Formula  Symmetry  Method  Remark  Heat of formation [eV/atom]  measured
ilmenite-type zinc metatitanate  R3̄, no. 148  RPA@r2SCAN  doubtful: it includes the strain energy of another functional's geometry  -2.62  formation enthalpy = -309.1 kcal/mol (298 K)
Cu₂Ge₃O₈  C2/m, no. 12  MACE-MPA-0 (machine-learned potential)  not the ground state  -1.37  -
PdPS  P213  rMS-RPBEl  doubtful: it includes the strain energy of another functional's geometry  -0.27  -
Rh₃CoRu₃Ti intermetallic  Pmm2, no. 25  DFT-r2SCAN  doubtful: it includes the strain energy of another functional's geometry  -0.10  -
MgPd₃Cu₂ intermetallic  P3̄m1, no. 164  DFT (LDA)  doubtful: it includes the strain energy of another functional's geometry  -0.35  -
L21 HoCu₂In  -  DFT-r2SCAN  doubtful: it includes the strain energy of another functional's geometry  -0.30  -
Au₄SnSiSb₂  Imma, no. 74  PET-OMAD-S (machine-learned potential)  -  0.00  -
indium aluminum nitride (In₄Al₃N₇)  I4̄m2, no. 119  r2SCAN+rVV10  -  -0.73  -
Ta3TiCo12  Immm  DFT-r2SCAN  doubtful  -0.07  -
yttrium molybdenum nitride (YMoN₃)  P2₁/m, no. 11  optB86b-vdW  doubtful: it includes the strain energy of another functional's geometry  -1.09  -
GdRu₄Sn₆ intermetallic  I4̄2m, no. 121  DFT-PBEsol  -  -0.35  -
Ca3N2  R-3c  SCAN  doubtful: it includes the strain energy of another functional's geometry  -0.96  Ca3N2 (pseudo-hexagonal): formation enthalpy = -105 kcal/mol (298 K)
CdHgSSe  P3m1  DFT-PBEsol  -  -0.38  -
Co₈Au intermetallic  I4/mmm, no. 139  MACE-MPA-0 (machine-learned potential)  -  0.09  -
Na4MgZnCl4Br4  Immm  rMS-RPBEl  doubtful: it includes the strain energy of another functional's geometry  -1.51  -
V₄Co₂Ni₃ intermetallic  Fmm2, no. 42  DFT-r2SCAN  -  -0.07  -